With PBEsol, we obtain for an ultrathin sheet of HfSn₂S₆ an E_vac − E_VBM of 6.6 eV.

With r2SCAN, we obtain for an ultrathin sheet of InTe (on the lattice of InSe) an E_vac − E_VBM of 5.2 eV.

Calculations on an ultrathin sheet of BiSbSe₃ with PBE yield an E_vac − E_VBM of 5.7 eV.

With revPBE, we obtain for a sheet of ZrPtS4 (-0.8% uniaxial strain along a shortest lattice vector) an E_vac − E_VBM of 5.9 eV.

Calculations on an ultrathin sheet of ordered W₀.₅Mo₀.₅S₂ (+1.5% biaxial strain in its plane) with PBEsol yield an E_vac − E_VBM of 5.8 eV.

With LDA, we obtain for an ultrathin sheet of ordered PbS₀.₅Se₀.₅ (+2% biaxial strain in its plane) an E_vac − E_VBM of 4.8 eV.

With rev-vdW-DF2, we obtain for an ultrathin sheet of ordered In₀.₅Ga₀.₅Se (-1.5% biaxial strain in its plane) (remark: doubtful) an E_vac − E_VBM of 6.2 eV.

With HSE03, we obtain for a sheet of Ge2SSe an E_vac − E_VBM of 4.9 eV.